Calculated properties

When AuIrS2 (C2/c) is calculated with r²SCAN, the zz component of the S electric-field-gradient tensor in its principal axis system is 3.51 ×10²¹ V/m², the electric field gradient asymmetry η at the sulfur nucleus is 0.63, the S quadrupolar coupling constant C<sub>Q</sub> (absolute value) is 5.89 MHz and the frequency of the uppermost S NQR line is 3.13 MHz.
We ran r²SCAN on Ca<sub>2</sub>ScPt<sub>7</sub>As<sub>3</sub> (I-4m2) and found that its zz component of the Ca electric-field-gradient tensor in its principal axis system is 1.02 ×10²¹ V/m², its electric field gradient asymmetry η at the calcium nucleus is 0.76, its Ca quadrupolar coupling constant C<sub>Q</sub> (absolute value) is 1.00 MHz, its frequency of the uppermost Ca NQR line is 0.201 MHz, its zz component of the Sc electric-field-gradient tensor in its principal axis system is -0.23 ×10²¹ V/m² and its electric field gradient asymmetry η at the scandium nucleus is 0.00.